Simulation summary

[RPBE//rev-vdW-DF2] CHCF* dissociation to CCF* + H* at the (111) surface of iridium: energy barrier for the surface reaction from the adsorbed initial state = 1.53 eV, Ea,app (from the gas-phase reactant) = -1.41 eV